| Compound | Symmetry | Case | Theory | Remark | Ea,eff(V_Al, 300 °C), formation plus migration [eV] | Ea,eff(V_Ni, 300 °C), formation plus migration [eV] | Q_eff (300 °C, Al antisite-vacancy pair, formation + migration) [eV] | Q_eff (300 °C, Ni antisite-vacancy pair, formation + migration) [eV] | Effective activation energy for diffusion via the Ni interstitial at 300 °C (formation + migration) [eV] |
|---|---|---|---|---|---|---|---|---|---|
| nickel monoaluminide | #221 | Ni-rich by 0.2 at.% | r2SCAN + dilute-defect thermodynamics | this method missed its lab check on diffusion in compounds | 3.02 | 3.85 | 6.24 | 2.98 | 3.94 |